{"compound": "the reaction Al(CH3CH(CH2)CH3)2* + IrF6* → Al(CH3CH(CH2)CH3)2F* + IrF5* on Al/Ir-terminated IrAl(110)", "method": "optB88-vdW//rev-vdW-DF2", "remark": "this method puts whole depositions too far uphill; the surface itself rearranges; a bond is so stretched that an adsorbate may be little more than its pieces", "reaction energy (each species adsorbed separately) [eV]": -2.76}
{"compound": "bond-breaking step that turns adsorbed SiClF into adsorbed SiCl plus fluorine adatom on Si/Ti-terminated Ti5Si3(0001)", "method": "rev-vdW-DF2", "remark": "not checked against measurements; the program warned about an electronic state", "reaction energy (each species adsorbed separately) [eV]": -0.66}